Simulation summary

r2SCAN+rVV10 gives IF₅ on hydroxylated α-cristobalite SiO₂(101) with 4.9 Q3 silanols per nm² (coverage 0.61 per nm², intact) a d_min(H···F) for O-H···F hydrogen bonds donated by the surface of 1.82 Å and a largest change in I–F bond distance upon adsorption of 0.055 Å.